DFT results

[SCAN+rVV10] La4SnPbO10 in P2/m: excess enthalpy over a mechanical mixture of Pbam La2SnO5 and Pbam La2PbO5 = 2.251 meV atom⁻¹